Crystal  Symmetry  Case  Method  In acceptor binding energy measured from the VBM [eV]  Depth of the defect's deepest level from the nearer band edge [eV]
germanium monoarsenide  P1̄  In_Ge center  r2SCAN, against HSE06's band edges  0.43  0.43
Bi2GeO5  Cmc21  In on Ge's site  r2SCAN, against HSE06's band edges  0.71  0.71
Ge5As4  Pnma  In on Ge's site  r2SCAN, against HSE06's band edges  0.48  0.48